DFT results

Within r²SCAN, the yttrium nickel boride YNi2B2 [Fddd] (ε_[001] = -2%, uniaxial) is found to have an electronic density of states near the Fermi level (within about 0.2 eV) of 0.463 states/eV per atom, a strain energy of 1.777 meV atom⁻¹ and a uniaxial normal stress (compression negative) of -2.556 GPa.
the cesium chromium bromide Cs2CrBr6 [Fm-3m] (uniaxial ε_[110] = +3%, ε⊥ = 0) was studied in optB88-vdW, where its electronic density of states near the Fermi level (within about 0.2 eV) equals 1.278 states/eV per atom, its spin polarisation of the electronic states near the Fermi level equals 59.40 %, its maximum atom-resolved spin moment equals 2.517 Bohr magnetons, its strain energy equals 3.197 meV atom⁻¹ and its uniaxial normal stress (compression negative) equals 0.918 GPa.
the palladium platinum boride PdPtB [P2/m] ((001) in-plane biaxial strain of +1.5%) was studied in HSE06, where its electronic density of states near the Fermi level (within about 0.2 eV) equals 0.216 states/eV per atom, its strain energy equals 3.220 meV atom⁻¹ and its average of the two in-plane principal stresses (tension taken as positive) equals 2.579 GPa.
Ti4WCu3 [P4/mmm] was studied in GGA-PBEsol, where its electronic density of states near the Fermi level (within about 0.2 eV) equals 0.998 states/eV per atom, its spin polarisation of the electronic states near the Fermi level equals -0.84 % and its maximum atom-resolved spin moment equals 0.577 Bohr magnetons.
Within HLE17, the Nb-V compound NbV5 [P-3m1] (ε_[0001] = +2%, uniaxial) is found to have an electronic density of states near the Fermi level (within about 0.2 eV) of 1.974 states/eV per atom.
Within GGA-PBEsol, the Mg-Mn-Pd compound MgMnPd6 [I4mm] is found to have an electronic density of states near the Fermi level (within about 0.2 eV) of 0.942 states/eV per atom, a spin polarisation of the electronic states near the Fermi level of 3.67 % and a maximum atom-resolved spin moment of 3.826 Bohr magnetons.
L12 trinickel silicide (shear strain of +2.4% between the [110] and [001] directions) was studied in HSE06, where its electronic density of states near the Fermi level (within about 0.2 eV) equals 0.330 states/eV per atom, its mean carrier speed at the Fermi energy equals 1.927 10⁵ m/s, its strain energy equals 2.623 meV atom⁻¹ and its shear stress component equals 3.347 GPa.
the Ag-Pd-Sn compound AgPdSn [F-43m] (at the lattice parameters of AgAuSn) was studied in M06-SX, where its electronic density of states near the Fermi level (within about 0.2 eV) equals 0.372 states/eV per atom and its mean carrier speed at the Fermi energy equals 12.07 10⁵ m/s.
the Zr-Au-Sn compound Zr6AuSn [Pm-3] was studied in AM05, where its electronic density of states near the Fermi level (within about 0.2 eV) equals 0.603 states/eV per atom.
Within GGA-PBEsol, the Zr-Ru-Fe-Sn compound ZrRuFeSn [F-43m] (at the lattice parameters of ZrRuFeGe) is found to have an electronic density of states near the Fermi level (within about 0.2 eV) of 0.131 states/eV per atom, a Hill shear modulus of 137.9 GPa, a Young's modulus E in the Hill approximation of 359.4 GPa, a C11 of 478.6 GPa, a C12 of 217.4 GPa and a C44 of 143.0 GPa.
Within HSE06, the Au-In compound AuIn [Pnma] (uniaxial ε_[100] = +3.6%, ε⊥ = 0) is found to have an electronic density of states near the Fermi level (within about 0.2 eV) of 0.269 states/eV per atom and a uniaxial normal stress (compression negative) of 2.648 GPa.
Within rev-vdW-DF2, tantalum(IV) carbide (TaC) [P-62m] (at the lattice parameters of TaN) is found to have an electronic density of states near the Fermi level (within about 0.2 eV) of 0.664 states/eV per atom.
the Ba-Au-Zn compound Ba2Au2Zn [C2/m] ((001) in-plane biaxial strain of -0.8%) was studied in GGA-PBEsol, where its electronic density of states near the Fermi level (within about 0.2 eV) equals 0.643 states/eV per atom, its strain energy equals 0.596 meV atom⁻¹ and its average of the two in-plane principal stresses (tension taken as positive) equals -0.426 GPa.
Within BEEF-vdW, the Nb-Sn compound Nb2Sn [P63/mmc] is found to have an electronic density of states near the Fermi level (within about 0.2 eV) of 0.974 states/eV per atom.
Within r2SCAN-L, the titanium copper boride TiCuB [R-3m] is found to have an electronic density of states near the Fermi level (within about 0.2 eV) of 0.557 states/eV per atom and an energy relative to the P-3m1 phase of 13.75 meV atom⁻¹.
the iron gallium germanide FeGa6Ge2 [P-62m] (at the lattice parameters of FeAl6Ge2) was studied in AM05, where its electronic density of states near the Fermi level (within about 0.2 eV) equals 0.315 states/eV per atom.
the zirconium molybdenum nickel germanide ZrMoNi2Ge4 [P4mm] was studied in GGA-PBEsol, where its electronic density of states near the Fermi level (within about 0.2 eV) equals 0.687 states/eV per atom, its spin polarisation of the electronic states near the Fermi level equals -5.60 % and its maximum atom-resolved spin moment equals 0.073 Bohr magnetons.
Within r²SCAN, the Ag-In compound Ag4In3 [I4/mmm] (under 5 GPa pressure) (remark: doubtful) is found to have an electronic density of states near the Fermi level (within about 0.2 eV) of 0.253 states/eV per atom.
Within TM, the niobium vanadium bromide NbVBr6 [Fm-3m] (under 1 GPa pressure) is found to have an electronic density of states near the Fermi level (within about 0.2 eV) of 0.573 states/eV per atom, a spin polarisation of the electronic states near the Fermi level of -77.91 % and a maximum atom-resolved spin moment of 2.441 Bohr magnetons.
Within r²SCAN, Ti2Mo2C3N [R-3m] (on the lattice of Ti2Cr2C3N) is found to have an electronic density of states near the Fermi level (within about 0.2 eV) of 0.278 states/eV per atom.
Within r²SCAN, the Fe-Pd-Ni compound Fe2Pd2Ni3 [C2/m] is found to have an electronic density of states near the Fermi level (within about 0.2 eV) of 0.818 states/eV per atom, a spin polarisation of the electronic states near the Fermi level of -69.27 % and a maximum atom-resolved spin moment of 3.118 Bohr magnetons.
Zr2CoAs2 [P63/mmc] was studied in r²SCAN, where its electronic density of states near the Fermi level (within about 0.2 eV) equals 0.260 states/eV per atom, its Hill shear modulus equals 75.89 GPa, its Young's modulus E in the Hill approximation equals 193.5 GPa, its C11 equals 254.1 GPa, its C12 equals 112.7 GPa and its C13 equals 102.5 GPa.
Sn2TaS3Se3 [P3m1] was studied in rev-vdW-DF2, where its electronic density of states near the Fermi level (within about 0.2 eV) equals 0.286 states/eV per atom.
Re2NbS4Se2 [P3m1] was studied in BEEF-vdW, where its electronic density of states near the Fermi level (within about 0.2 eV) equals 0.742 states/eV per atom.
SrPtAg4 [P-6m2] was studied in PBEsol+SOC, where its electronic density of states near the Fermi level (within about 0.2 eV) equals 0.302 states/eV per atom.
ScPt7 [Fm-3m] was studied in r2SCAN+rVV10 (remark: doubtful), where its electronic density of states near the Fermi level (within about 0.2 eV) equals 0.952 states/eV per atom.
Hf3Si2N [P-3m1] was studied in HSE06 (remark: doubtful: it relaxed to a cell whose proportions differ from the given one's by over 8%), where its electronic density of states near the Fermi level (within about 0.2 eV) equals 0.454 states/eV per atom.
Within LDA (VWN), CaCrO2 [P4/mmm] (on the lattice of CaCuO2) is found to have an electronic density of states near the Fermi level (within about 0.2 eV) of 0.804 states/eV per atom, a mean carrier speed at the Fermi energy of 2.347 10⁵ m/s, a spin polarisation of the electronic states near the Fermi level of 48.88 % and a maximum atom-resolved spin moment of 1.773 Bohr magnetons.
B2 RuGa [Pm-3m] (+0.75% biaxial strain in the (001) plane) was studied in GW (G₀W₀@PBEsol), where its electronic density of states near the Fermi level (within about 0.2 eV) equals 0.864 states/eV per atom and its mean carrier speed at the Fermi energy equals 5.163 10⁵ m/s.
Within r²SCAN, a sheet of WSnSeS3 is found to have an electronic density of states near the Fermi level (within about 0.2 eV) of 0.276 states/eV per atom.
Within r²SCAN, CdSnS [P3m1] (+2.4% biaxial strain in the (0001) plane, other dimensions held) is found to have an electronic density of states near the Fermi level (within about 0.2 eV) of 0.302 states/eV per atom, a mean carrier speed at the Fermi energy of 6.622 10⁵ m/s, a strain energy of 5.558 meV atom⁻¹ and an average of the two in-plane principal stresses (tension taken as positive) of 1.700 GPa.
Within r²SCAN, the Fe-Ni-Pd compound FeNi5Pd [Imm2] is found to have an electronic density of states near the Fermi level (within about 0.2 eV) of 1.023 states/eV per atom, a spin polarisation of the electronic states near the Fermi level of -71.10 % and a maximum atom-resolved spin moment of 3.090 Bohr magnetons.